Within DFT (r2SCAN), hcp-Ru STGB (11-22)[1-100] with In solute (substituting for Ru 2.3 Å from the boundary plane, one solute atom per 0.95 nm²) (remark: this method missed its lab check) is found to have an E_seg relative to a substitutional site in bulk Ru (negative if bound) of -0.20 eV.